First-principles data

Within r²SCAN+rVV10, a Ca₂AsI(10-14) (R-3m)/BaTiO₃(100) (P4mm) stack is found to have a work of separation of 1.02 J/m², a shortest distance across of 2.27 Å and an interface dipole of 0.195 eV.

Within r²SCAN+rVV10, P4/nmm CaHBr(001) on P42/mnm SnO2(100) is found to have a work of separation of 0.198 J/m², a shortest distance across of 3.08 Å and an interface dipole of -0.315 eV.

Within r²SCAN+rVV10, a LiC(112) (Immm)/MgO(100) (Fm-3m) stack is found to have a work of separation of 0.499 J/m², a shortest distance across of 2.07 Å and an interface dipole of 0.639 eV.

Within r²SCAN+rVV10, I4/mmm Cs2HgO2(001) on P63/mmc MoSe2(0001) is found to have a work of separation of 0.239 J/m², a shortest distance across of 3.67 Å and an interface dipole of -1.57 eV.